Simulation summary

the gas-phase dissociation InH2(hmds) → InH(hmds) + H (hmds: bis(trimethylsilyl)amido) was studied in B2GP-PLYP-D3(BJ)//ωB97X-D3(BJ) (remark: not checked against measurements), where its bond dissociation energy at 0 K equals 2.87 eV.
Within r²SCAN-D4//ωB97X-D3(BJ), the gas-phase dissociative electron attachment e⁻ + Ru(EtCp)Me → RuMe⁻ + EtCp (remark: not checked against measurements) is found to have a thermochemical threshold energy at 0 K of 3.02 eV.
The reaction HF(g) → F(surface) + 1/2 H2(g) on F-adsorbed Al(100) (θ = 18.9 F/nm², initially adsorbate-free surface) (A = 1.27 nm² per surface cell) was studied in rev-vdW-DF2//r²SCAN+rVV10 (remark: r2SCAN+rVV10 missed its lab check; a rebuilt layer, which a real surface needn't reach), where its mean reaction energy (from zero up to this coverage) equals -1.92 eV.
Within r²SCAN+rVV10, Ir_4/SiO2(101) (α-cristobalite, 4.9 NH2 nm⁻²) (remark: the surface is metastable, as it has a lower form; this method missed its lab check; reactions weren't searched for, so a lower one may exist) is found to have an energy of a form that breaks surface bonds, relative to the lowest intact form of -0.78 eV.
Within RPBE//rev-vdW-DF2, the elementary step HCN* + * → CN* + H* on CoSi2(111) with Si termination is found to have an activation barrier from the adsorbed reactant of 1.23 eV and an energy of the transition state relative to the gas-phase reactant of 0.52 eV.
Within LAK with a full core hole on r²SCAN geometries, an O atom (neighbours Ga at 1.85 Å (which has 4 O), Ga at 1.99 Å (4 O), Zn at 1.99 Å (4 O), In at 2.37 Å (5 O); 2.45 Å from the defect) at an O vacancy (charge 0; the missing O was bonded to 2 In and 1 Ga; nearest metals In at 1.6 Å, Ga at 1.9 Å, In at 2.0 Å, Ga at 3.2 Å and Ga at 3.2 Å) in amorphous In-Ga-Zn oxide (In:Ga:Zn = 1:3:2) (1 eV broadening, energy scale calibrated to ZnO's measured peak) (remark: such values missed their lab check; a learned potential made the glass) is found to have an onset of the O K-edge absorption (where the cross-section reaches 0.25 Mb) of 531.75 eV, a centroid of the O K-edge absorption (over 528 to 548 eV) of 538.50 eV, a peak energy of the O K-edge absorption (1st of 3 peaks) of 534.8 eV, a peak energy of the O K-edge absorption (2nd of 3 peaks) of 536.5 eV and a peak energy of the O K-edge absorption (3rd of 3 peaks) of 545.5 eV.
Within HSE06-D3(BJ)//r²SCAN+rVV10, the reaction O-H* + Hf(OtBu)4 → O-Hf(OtBu)3* + tBuOH (first ligand exchange) on hydroxylated m-HfO2(-111) (2.3 terminal OH nm⁻², 2.3 bridging OH nm⁻²) (lateral cell area of 1.31 nm²) (remark: r2SCAN+rVV10 missed its lab check on barriers; a higher saddle may lie on the way; crowded by its periodic images) is found to have an activation barrier (from the adsorbed state) of 1.10 eV, a transition-state energy (relative to the separated reactants) of -2.34 eV and a reverse barrier (from the adsorbed products) of 0.40 eV.
Within rev-vdW-DF2, MoO2(C2H5)Br(a) → MoO2Br(a) + C2H5(a) on the molybdenum (110) surface (remark: this method missed its lab check) is found to have an activation barrier from the adsorbed reactant of 0.55 eV.
gaseous BrF2⁺ (singlet, cation of: bromine difluoride) was studied in ωB97X-D3(BJ), where its Hirshfeld charge on the Br atom equals 0.92 e and its Hirshfeld charge on each F atom equals 0.04 e.
An O atom (bonded to 4 Zn at 1.97 to 2.09 Å) in indium zinc oxide (amorphous, 1 In per 3 Zn) (defect-free, melt-quenched sample 4) was studied in LAK on r²SCAN geometries (remark: such values missed their lab check; a learned potential made the glass), where its quadrupole coupling C_Q of ¹⁷O equals -2.03 MHz.
An ordered monolayer of the phosphonic acid C4H11O3P (R-PO(OH)2 → RPO3H* + ½ H2, R = butyl) on bare Ru(0001) (3.97 molecules per nm², 1 per cell) was studied in rev-vdW-DF2, where its number of gauche bonds in the tails equals 0 per cell, its mean number of bonds to the surface equals 3 per molecule and its mean bond length from the molecule's O to the surface's Ru equals 2.25 Å.
sphalerite-type Al0.67Sc0.33N with 2.08% Ti occupancy of the cation sites and 2.08% C occupancy of the anion sites (no applied stress, one SQS realization with cell contents Al31Sc16TiCN47) was studied in DFT (LDA) (remark: not checked against measurements), where its energy relative to the wurtzite phase equals 109.2 meV per formula unit.
gaseous GaCl2I (name: dichloroiodogallium) was studied in binary-encounter-Bethe (BEB) theory on Hartree-Fock orbitals with an ωB97M-V threshold (remark: not checked against measurements), where its total electron-impact ionization cross section at 100 eV equals 12.6 Å², its total electron-impact ionization cross section at 200 eV equals 9.75 Å², its total electron-impact ionization cross section at 500 eV equals 5.72 Å² and its total electron-impact ionization cross section at 1000 eV equals 3.50 Å².
the aqueous cleavage of the Si-Si bond of SiH(OH)2-SiH3 (a cluster model of silicon) by water (3 further explicit waters, in pure water, direct path with no adduct) was studied in ωB97M-V/SMD//B3LYP-D4 (remark: this method missed its lab check), where its gas-phase electronic part of the Gibbs energy barrier at 25 °C equals 77.7 kJ/mol, its continuum solvation part of the Gibbs energy barrier at 25 °C equals -35.6 kJ/mol, its zero-point part of the Gibbs energy barrier at 25 °C equals 6.4 kJ/mol, its thermal enthalpy part of the Gibbs energy barrier at 25 °C equals -3.3 kJ/mol and its entropic (-TΔS) part of the Gibbs energy barrier at 25 °C equals 48.7 kJ/mol.
[Al(C6H4NO2)(H2O)4]2+ (solvent: water) (octahedral, singlet, ligand bound by 1 carboxyl O and 1 ring N; ligand, in any protonation state: picolinate) was studied in B3LYP-D4/C-PCM with no outer waters, where its O-H bond length of the most positive H equals 0.972 Å, its zero-point energy equals 515.4 kJ/mol and its coordination number of Al equals 6.
Within DFT-r2SCAN, P on N's site next to interstitial H in wurtzite GaN [P63mc] (charge +1, Cs symmetry, local vibrational mode: the 4th highest of 6 found about its light atoms, in a phonon gap) (remark: its lab check passed, but had no case like this; the structure may be metastable in r2SCAN) is found to have a harmonic wavenumber of 506 cm-1, a harmonic wavenumber (D in place of the defect's H) of 415 cm-1 and a harmonic wavenumber (¹⁵N in place of ¹⁴N at an N 1.02 Å from the defect's H) of 500 cm-1.
an antiparallel bilayer of MoSe2 in AbA BaB stacking (sites labeled bottom to top, uppercase for anions and lowercase for cations) was studied in rev-vdW-DF2 (remark: not checked against measurements), where its interlayer shear mode of rigid layers equals 18.2 cm-1 and its interlayer breathing mode of rigid layers equals 31.0 cm-1.
An O atom (bonded to 2 In and 2 Zn; 2.64 Å from the defect) at an O vacancy (charge 0; the missing O was bonded to 3 In and 1 Zn; nearest metals In at 1.8 Å, Zn at 1.8 Å, In at 2.2 Å, In at 2.9 Å and Zn at 3.7 Å) in amorphous phase of In-Ga-Zn-O with 1:1:2 cation stoichiometry was studied in DFT-r2SCAN (remark: such values missed their lab check; a learned potential made the glass), where its quadrupole coupling C_Q of ¹⁷O equals 2.24 MHz and its field-gradient asymmetry η equals 0.73.
Within HSE06 on r²SCAN geometries, an H atom (of a hydroxyl; nearest O at 0.973 and 2.01 Å; its O has Ga at 1.98 Å (which has 5 O), Ga at 2.24 Å (5 O), In at 2.27 Å (6 O)) at interstitial H (charge -1; as a hydroxyl; nearest metals Ga at 2.5 Å, In at 2.5 Å, Ga at 2.5 Å, Ga at 2.8 Å and In at 2.9 Å) in indium gallium oxide (amorphous, 1 In per 5 Ga) (remark: such values missed their lab check, which had only other elements; a learned potential made the glass; metals trap two of the electrons, and in HSE06 such forms are almost never as stable as charge +1) is found to have a quadrupole coupling C_Q of ²H of 0.268 MHz and a field-gradient asymmetry η of 0.04.
Within ωB97M-V//ωB97X-D3(BJ), Br loss from WOBr3⁺ to give WOBr2⁺ in the gas phase (remark: not checked against measurements) is found to have a dissociation energy at 0 K of 3.71 eV.
tetragonal (P42/nmc) HfO2 with Sc on 12.5% of the cation sites and compensating vacancies on 3.12% of the O sites (clamped to the polar phase's (111) plane at 0% biaxial strain, in its own lowest orientation, one quasi-random Hf28Sc4O62 cell) was studied in r²SCAN+rVV10 (remark: the tetragonal cell is distorted, and is tetragonal only on average), where its mean Bader charge of Sc equals 2.11 e, its mean Bader charge of Hf equals 2.73 e and its mean Bader charge of O equals -1.37 e.
Sc(CH3NCH2) adsorbed on Al/Sc-terminated Al3Sc(111) was studied in rev-vdW-DF2 (remark: this method missed its lab check), where its formation energy (against Sc(s), CH4(g), NH3(g) and H2(g)) equals 1.06 eV.
NH3 adsorbed at the bare (111) facet of Cu2O (associative (non-dissociative) adsorption at 0.81 nm⁻²) was studied in r²SCAN+rVV10, where its adsorption energy (negative if bound) equals -1.61 eV.
the gas-phase dissociation Al(NH2)2 → Al(NH2) + NH2 was studied in CCSD(T)//ωB97X-D3(BJ) (remark: not checked against measurements), where its bond dissociation energy at 0 K equals 2.62 eV.
An O atom (neighbours Ga at 1.91 Å (which has 4 O), Zn at 1.99 Å (4 O), Zn at 2.09 Å (4 O), In at 2.24 Å (5 O); 2.89 Å from the defect) at an O vacancy (charge +1; the missing O was bonded to 2 In and 2 Zn; nearest metals Zn at 2.2 Å, In at 2.2 Å, In at 2.3 Å, Zn at 2.5 Å and Zn at 3.5 Å) in amorphous In-Ga-Zn oxide (In:Ga:Zn = 2:1:1) was studied in HSE06 on r²SCAN geometries (remark: not checked against measurements; a learned potential made the glass; it may ionize in a larger cell; this form is never the stable one in HSE06), where its isotropic ¹⁷O hyperfine coupling equals -63.5 MHz, its principal ¹⁷O hyperfine value (smallest in size) equals -56.7 MHz, its principal ¹⁷O hyperfine value (middle in size) equals -57.1 MHz and its principal ¹⁷O hyperfine value (largest in size) equals -76.8 MHz.
an isolated pair of neutral Ar and Re atoms (lowest electronic state found, positive if the Re end is positive) was studied in scalar-relativistic r²SCAN, where its dipole moment (0.7 Å apart) equals -0.30 D, its dipole moment (0.8 Å apart) equals 1.57 D, its dipole moment (0.9 Å apart) equals -1.18 D, its dipole moment (1 Å apart) equals -0.05 D, its dipole moment (1.1 Å apart) equals -0.12 D and its dipole moment (1.2 Å apart) equals 0.19 D.
An In atom (bonded to 5 O; to 4 O without the defect; 3.53 Å from the defect) at interstitial H (charge -1; as H on metal; nearest metals In at 1.8 Å, In at 1.8 Å, In at 3.2 Å, In at 3.3 Å and In at 3.5 Å) in amorphous phase of In-Ga-Zn-O with 10:1:1 cation stoichiometry was studied in DFT-r2SCAN (remark: not checked against measurements; a learned potential made the glass; usually not the lowest form at this charge; includes a lasting rearrangement of the glass; without the cell's charged background, about 0.2 eV higher per unit of positive charge; with the core hole its sign may differ), where its initial-state In 1s binding-energy shift (relative to its element's mean in the defect-free film) equals -0.07 eV and its initial-state In 1s binding-energy shift (relative to the same atom without the defect) equals -0.70 eV.
Within DFT-r2SCAN, 4H-SiC (space group P6₃mc) with 0.781% of the C atoms replaced by P (3.8×10²⁰ cm⁻³) (neutral dopant in a periodic supercell, quasi-cubic site with 4 Si neighbors, undoped r2SCAN lattice parameters, 3m site symmetry, without SOC) (remark: not checked against measurements; another form is close in energy, and other methods may prefer it) is found to have a shift on doping of the lowest level into which the conduction band edge splits of -0.105 eV, a spectral weight of the lowest level into which the conduction band edge splits of 24 %, a shift on doping of the second-lowest level into which the conduction band edge splits of -0.021 eV, a spectral weight of the second-lowest level into which the conduction band edge splits of 66 %, a shift on doping of the third-lowest level into which the conduction band edge splits of 0.074 eV and a spectral weight of the third-lowest level into which the conduction band edge splits of 8 %.
Within transition-state theory on r²SCAN+rVV10, the reaction WCl5 → WCl4* + Cl* at a full inhibitor layer of bis(dimethylamino)dimethylsilane (bound by SiMe2(NMe2)2 → SiC4H12N* + C2H6N*; 1.3 per nm²), less one molecule per cell, on bare W(110) (1.48 nm² cell, gas at 10 Pa) (remark: not checked against measurements; from a constrained structure, not a true saddle; with estimated vibrations) is found to have a log10 of the reaction probability per collision (400 °C) of 0.0.
the reaction MoO(OH)Br2* → MoO2Br2* + H* on Si-terminated tetragonal MoSi2(112) was studied in rev-vdW-DF2 (remark: this method missed its lab check; the surface itself rearranges; the saddle is mainly another motion than the bond's breaking; further bonds break past the saddle), where its activation barrier from the adsorbed reactant equals 1.12 eV.
An O atom (bonded to 3 Ga; 2.74 Å from the defect) at interstitial H (charge -1; as H on metal; nearest metals Ga at 1.6 Å, Ga at 1.9 Å, Ga at 2.8 Å, Ga at 2.9 Å and Ga at 2.9 Å) in non-crystalline Ga2O3 was studied in LAK on r²SCAN geometries (remark: such values missed their lab check; a learned potential made the glass; usually not the lowest form at this charge), where its quadrupole coupling C_Q of ¹⁷O equals 4.63 MHz.
Within DFT-PBEsol, LaScO3 with the perovskite structure (Pnma phase, (110) film biaxially strained by -2%) (remark: not checked against measurements) is found to have a lowest zone-center optical phonon (20-atom cell, no LO-TO splitting) of 92 cm-1 and a highest zone-center optical phonon (20-atom cell, no LO-TO splitting) of 675 cm-1.